Au2Mo (C2/c); SOGGA; density of states N(E) averaged over approximately EF ± 0.2 eV 0.942 states/eV per atom
CoAu2Ba2O2Se2 (I4/mmm); r2SCAN meta-GGA; density of states N(E) averaged over approximately EF ± 0.2 eV 0.063 states/eV per atom; spin polarisation in the vicinity of the Fermi level -29.13 %; maximum site-projected spin moment 2.527 μB